When solid Al(PMe3)Cl3 (molecular crystal in the P21/m structure, primitive cell of 2 formula units) is calculated with rev-vdW-DF2, the mean Al-Cl bond length is 2.150 Å, the mean Al-P bond length is 2.407 Å, the shortest intermolecular chlorine–hydrogen contact distance is 2.68 Å, the shortest intermolecular chlorine–carbon contact distance is 3.65 Å, the closest intermolecular H···H contact is 2.68 Å and the shortest intermolecular chlorine–aluminum contact distance is 4.17 Å.
We ran rev-vdW-DF2 on solid Al2(OtBu)2(Me)2Cl2 (hypothetical P21/c molecular crystal with 2 formula units in the primitive cell, packing taken from the Ga analog) and found that its mean Al-Cl bond length is 2.163 Å, its mean Al-O bond length is 1.841 Å, its mean Al-C bond length is 1.945 Å, its shortest intermolecular chlorine–hydrogen contact distance is 2.74 Å, its closest intermolecular H···H contact is 2.38 Å and its shortest intermolecular carbon–hydrogen contact distance is 3.03 Å.
We ran rev-vdW-DF2 on solid Al(py)Cl3 (molecular crystal, space group P21/c, 4 formula units per primitive cell, hypothetical packing copied from the Ga analogue) and found that its mean Al-Cl bond length is 2.140 Å, its mean Al-N bond length is 1.941 Å, its shortest intermolecular chlorine–hydrogen contact distance is 2.67 Å, its shortest intermolecular chlorine–nitrogen contact distance is 3.36 Å, its shortest intermolecular chlorine–carbon contact distance is 3.49 Å and its shortest intermolecular chlorine–aluminum contact distance is 4.09 Å.
We ran rev-vdW-DF2 on solid Al2(NEt2)2(tBu)2Cl2 (hypothetical molecular crystal isostructural with the Ga analogue, space group P1̄, 1 f.u. per primitive cell) and found that its mean Al-Cl bond length is 2.180 Å, its mean Al-C bond length is 1.999 Å, its mean Al-N bond length is 1.977 Å, its shortest intermolecular chlorine–hydrogen contact distance is 2.92 Å, its closest intermolecular H···H contact is 2.30 Å and its shortest intermolecular chlorine–carbon contact distance is 3.59 Å.
We ran rev-vdW-DF2 on solid Al2(NHtBu)2Cl4 (hypothetical P21/c molecular crystal with 2 formula units in the primitive cell, packing taken from the Ga analog) and found that its mean Al-Cl bond length is 2.134 Å, its mean Al-N bond length is 1.942 Å, its shortest intermolecular chlorine–hydrogen contact distance is 2.55 Å, its closest intermolecular H···H contact is 2.26 Å and its shortest intermolecular carbon–hydrogen contact distance is 2.98 Å.